First-principles data

r²SCAN predicts that triclinic Zn$_2$Sn$_3$Ta$_2$O$_{13}$ [P$\bar{1}$] has a density of 7.47 g/cm³, an energy above competing phases of 54 meV/atom and a cohesive energy of 5.49 eV/atom.
r2SCAN+rVV10 gives monoclinic Cu$_9$Mg$_2$GaSn$_4$Te$_{16}$ [P2] a density of 5.79 g/cm³, an energy above competing phases of 31 meV/atom, a cohesive energy of 3.32 eV/atom and a states at Fermi level of 0.10 per eV per atom.